Calculated properties

orthorhombic Y2Ge5 (yttrium germanide) (Pmmn), (100) slab, 5.8 Å film; hybrid DFT (HSE06); calculated electronic band gap 0.00 eV
trigonal AlAsSiS (P3m1), two-dimensional (2D) nanosheet, 3 layers; r²SCAN+D3(BJ); calculated electronic band gap 0.72 eV
orthorhombic Ca-Ni-Zn compound Ca2Ni2Zn (Immm), (100) slab, 8.2 Å film; HSE03; calculated electronic band gap 0.00 eV
Sc2GaAlN4 (C2/m), (010) surface, 4.6 Å film; HISS; calculated electronic band gap 1.90 eV
tetragonal Ga-Al-Bi compound GaAlBi2 (I-42d), (110) slab, 6.7 Å film; hybrid DFT (HSE06); calculated electronic band gap 0.31 eV
Lu2S2Te (Immm), (010) surface, 13.1 Å film; hybrid DFT (HSE06); calculated electronic band gap 2.74 eV
rhombohedral B4PAs2Sb (R3m), (11-20) slab, 8.5 Å film; r²SCAN+rVV10; calculated electronic band gap 0.50 eV
monoclinic PdGeSe4 (P2/m), two-dimensional (2D) nanosheet, 2 layers; HSE06+D3(BJ); calculated electronic band gap 0.71 eV